compound & symmetry & case & method & remark & result \\
\hline
bare w-ZnO(101̄0) & - & surface Zn atom (bonded to 3 O, and to O of the adsorbate; level with the adsorbate-free surface's top heavy atom; one of 2 alike) beside reacted hexafluoroacetylacetone (enol) (split into C5HF6O2 (on Zn) and H (on O)), θ = 0.75 nm⁻² & r2SCAN ΔSCF on r2SCAN+rVV10 geometries & its lab check passed, but had no case like this; its calibration, in a metal, may not carry over; other products may be lower & Zn 2p3/2 binding energy (referenced to the vacuum level of the adsorbate-free surface, calibrated to one measured line) 1026.32 eV \\
the gas-phase dissociative electron attachment e⁻ + MoCp(OMe) → Mo(OMe)⁻ + Cp & - & - & CCSD(T)//ωB97X-D3(BJ) & not checked against measurements & reaction threshold energy from thermochemistry at 0 K 3.59 eV \\
wurtzite AlN & P6₃mc & Zr_Al–Ca_Al center, lowest-energy configuration for each charge state & DFT (r2SCAN) & its two charges lie on unlike sites or axes; not checked against measurements & (0/+) level relative to the valence band maximum 0.22 eV; pressure coefficient of ε(+1/0) − E_V 3 meV/GPa; d(E_C − E_T)/dp, +1/0 level 39 meV/GPa \\
cubic BN & - & B_N, charge 0, spin 1, about Cs symmetry, nucleus: N with 4 B at 1.55 to 1.58 Å, 2.6 Å from the atom with the most spin, mean of 2 alike & hybrid DFT (HSE06) & the ground state is unsure & l = 1 component of the spin population in the atom's PAW sphere 0.033 electrons \\